LiCoCl₃ (space group Cmc2₁) by rev-vdW-DF2 → net moment 0.60 μB per atom
Hf3TiC2S2 (space group P-3m1), P-3m1 order with 20% unlike pairs by DFT (r2SCAN) → density 9.783 g/cm³, mean distance to the nearest neighbour 2.341 Å, lattice constant a 3.341 Å, lattice constant c 23.58 Å
C6H16I2N2Pd (space group C2/c), at 4 GPa by r2SCAN+rVV10 → calculated smallest direct gap 1.893 eV
Ga₄AlAsN₆ (space group R3) by DFT-PBEsol → hole mass (harmonic mean over directions) 1.338 m_e
Ag₂GaBSe₄ (space group Ama2) by DFT-PBEsol → density 5.837 g/cm³, mean distance to the nearest neighbour 2.239 Å, lattice constant a 8.081 Å, lattice constant b 8.151 Å, lattice constant c 10.58 Å
MnB₂GeO₆ (space group R3̄), spin polarization neglected by r2SCAN+rVV10 → energy relative to the ferromagnetic start 3105 meV per Mn atom
Pb3MgS4 (space group Pmn21) by hybrid DFT (HSE06) → density 6.364 g/cm³, mean distance to the nearest neighbour 2.657 Å, lattice constant a 11.46 Å, lattice constant b 5.945 Å, lattice constant c 5.929 Å, mean distance from the Mg site to its 6 nearest neighbours 2.856 Å
Nb₈Au (space group I4/mmm), (001)-plane biaxial strain: -2% by HSE12s → density of states within about 0.2 eV of the Fermi level 0.736 states/eV per atom, energy relative to the unstrained cell 12.27 meV/atom, mean in-plane stress, positive in tension -5.641 GPa